Simulation summary

Compound; Space group; System; Method; Remark; Result
gas-phase DEA channel BCl3(py) + e⁻ → BCl3⁻ + py; -; py: pyridine; ωB97M-V//ωB97X-D3(BJ); not checked against measurements; thermochemical onset at 0 K 0.72 eV
interstitial H in amorphous Ga-Zn oxide (Ga:Zn = 1:5); -; mean over sites; r2SCAN meta-GGA; "a learned potential made the glass; not checked against measurements"; "Em,min for one proton hop to another O, q = +1 0.75 eV; smallest activation energy for an elementary H jump between metal cations, charge state -1 0.79 eV"
monoclinic indium gallium zinc oxide (InGaZnO4); P2/m; Hf-for-In substitution next to a vacant In site, row-ordered Ga/Zn, charge state -1, S = 1/2, at the In site (6 O, average distance 2.19 Å) and the In site (6 O, average distance 2.19 Å), approximately C1 symmetry; PBEsol on HSE06 geometries; -; "total gallium spin population 0.00 electrons; total hafnium spin population 0.00 electrons; total indium spin population -0.01 electrons; total oxygen spin population 0.95 electrons; total zinc spin population 0.06 electrons"
C2H4 adsorbate on Si(111) with a complete Si–CH3 termination layer; -; coverage 0.87 per nm², reacted: C3H7 (with CH3 from the surface, on Si); RPBE-D3//r2SCAN+rVV10; "not checked against measurements; other products may be lower"; E_ads for reactive adsorption from the gas phase (negative if exothermic) -0.75 eV
amorphous HfO2 surface with an OH density of 6.7 nm⁻²; -; "reaction [C4H10N]* + Hf(NMe2)4 → NMe2* + [C4H10N]Hf(NMe2)3 (Hf(NMe2)4 = tetrakis(dimethylamido)hafnium) at a full inhibitor layer of butylamine (bound by BuNH2 + OH* → C4H10N* + H2O; 4.2 per nm²), less one molecule per cell,, lateral cell area 1.19 nm², under 10 Pa of gas"; transition-state theory on rev-vdW-DF2//r2SCAN+rVV10; "not checked against measurements; from a constrained structure, not a true saddle; in the adsorbed product the ligand only bridges to the surface; one patch of a glass that a learned potential made; the constraint may raise the top; the products lie above the transition state; with estimated vibrations"; "log10 of the net rate per site in s⁻¹ at 150 °C, ignoring competing reactions -12.8; log10 of the net rate per site in s⁻¹ at 250 °C, ignoring competing reactions -11.8; log10 of the net rate per site in s⁻¹ at 350 °C, ignoring competing reactions -11.2"
the gas-phase ligand exchange GaF3 + Zn(C2H5)2 → Ga(C2H5)F2 + Zn(C2H5)F; -; -; PW6B95-D3(BJ)//ωB97X-D3(BJ); not checked against measurements; ΔHr(T = 298 K) -62.4 kJ mol⁻¹
theta-CuGa2; -; -; r2SCAN + Boltzmann transport with electron-phonon scattering; this method missed its lab check on Hall coefficients for a constant mean free path; "weak-field ordinary Hall coefficient at 295 K with the magnetic field along the a axis -1.14 ×10⁻¹⁰ m³/C; RH (ordinary, B → 0, B ∥ c, T = 295 K, negative if electron-like) -0.034 ×10⁻¹⁰ m³/C; direction-averaged ordinary low-field Hall coefficient RH at 295 K (negative for electrons) -0.769 ×10⁻¹⁰ m³/C; lattice-scattering-limited Hall mobility at 295 K based on averages over directions 11 cm²/(V s)"
HCO adsorbed on Mo(321); -; -; rev-vdW-DF2; -; "q_Bader(ads) -1.19 e; Δφ on adsorption at 1.11 nm² per adsorbate 0.05 eV; largest harmonic frequency of the adsorbed species 2939 cm-1"
wurtzite AlN with Si on 6.25% of the cation sites and compensating vacancies on 2.08% of the cation sites; -; (0001) film at +1% biaxial strain, one quasi-random Al44Si3N48 cell, single domain; r2SCAN meta-GGA; not checked against measurements; "piezoelectric coefficient e33 1.65 C/m2; piezoelectric coefficient e31 -0.50 C/m2; piezoelectric coefficient e15 -0.24 C/m2; e31,f -0.98 C/m2"
amorphous SiO2 surface with an OH density of 4.1 nm⁻²; -; "dimethylbis(methylcyclopentadienyl)hafnium adsorbed on a full inhibitor layer of acetic acid (bound by AcOH + OH* → C2H3O2* + H2O; 3.4 per nm²), slab cell with a surface area of 1.45 nm²"; transition-state theory on ωB97M-V//r2SCAN+rVV10; "not checked against measurements; one patch of a glass that a learned potential made; the slab has a lower form; with estimated vibrations"; "Arrhenius desorption activation energy of the intact molecule at 250 °C 0.87 eV; log10(k_des/s⁻¹) for molecular desorption at 150 °C 8.0; log10(k_des/s⁻¹) for molecular desorption at 250 °C 10.0; log10(k_des/s⁻¹) for molecular desorption at 350 °C 11.3"
the gas-phase ion-pair formation e⁻ + InCl(OH) → In(OH)⁺ + Cl⁻ + e⁻; -; -; r2SCAN-D4//ωB97X-D3(BJ); not checked against measurements; thermochemical onset at 0 K 7.59 eV
isolated B⁰–I⁰ atom pair; -; state: lowest found, energy reference: free atoms; scalar-relativistic r2SCAN; not checked against measurements; "pair interaction energy at an interatomic distance of 0.2 Å 5127.8 eV; pair interaction energy at an interatomic distance of 0.25 Å 3207.5 eV; pair interaction energy at an interatomic distance of 0.3 Å 2115.0 eV; pair interaction energy at an interatomic distance of 0.35 Å 1469.3 eV; pair interaction energy at an interatomic distance of 0.4 Å 1066.0 eV; pair interaction energy at an interatomic distance of 0.45 Å 794.5 eV"